Calculated properties

| formula | space group | method | intensity reflection coefficient at 450 nm [%] | intensity reflection coefficient at 550 nm [%] | intensity reflection coefficient at 633 nm [%] | intensity reflection coefficient at 650 nm [%] |
|---|---|---|---|---|---|---|
| tetragonal Ba<sub>3</sub>Ir<sub>2</sub>O<sub>7</sub> | I4/mmm | r2SCAN | 22 | 19 | 13 | 13 |
| tetragonal YCuAl<sub>3</sub> | I4mm | r2SCAN | 57 | 58 | 59 | 58 |
| rhombohedral Mg<sub>2</sub>Pd<sub>4</sub>InSb | R-3m | r2SCAN | 38 | 32 | 61 | 66 |
| cubic MgTiIrPt | F-43m | r2SCAN | 48 | 45 | 51 | 53 |
| Ba3Pt8Ag | R3m | r2SCAN | 46 | 56 | 57 | 56 |
| hexagonal Zr<sub>10</sub>Sn<sub>3</sub>Bi<sub>3</sub> | P-62m | r2SCAN | 44 | 50 | 50 | 51 |
| Th | Fm-3m | r2SCAN | 81 | 75 | 73 | 74 |
| La2Cu7In3 | P2/m | r2SCAN | 51 | 55 | 57 | 58 |
| SrPdIn2Si | I4mm | r2SCAN | 58 | 59 | 53 | 52 |
| orthorhombic Y<sub>3</sub>In<sub>11</sub> | Immm | r2SCAN | 69 | 68 | 68 | 69 |
| cubic Ni<sub>3</sub>Ge | Fm-3m | r2SCAN | 43 | 50 | 53 | 55 |
| hexagonal Y<sub>5</sub>Pt<sub>3</sub> | P6<sub>3</sub>/mcm | r2SCAN | 50 | 56 | 59 | 60 |
| tetragonal Sr<sub>4</sub>RhAu | P4/mmm | r2SCAN | 57 | 58 | 64 | 64 |
| rhombohedral Sr<sub>3</sub>Pd<sub>7</sub>Pt<sub>2</sub> | R-3m | r2SCAN | 52 | 57 | 56 | 56 |
| rhombohedral In<sub>3</sub>Se | R-3m | r²SCAN+rVV10 | 67 | 66 | 65 | 66 |
| Sr4Au5Zn2 | P2/m | r2SCAN | 50 | 50 | 51 | 53 |